First-principles data

[RPBE//rev-vdW-DF2] atomic O adsorbed on Al-terminated D023-ZrAl3(110) (remark: the same calculation in rev-vdW-DF2 missed its lab check): formation energy (against H2O(g) and H2(g)) = -1.41 eV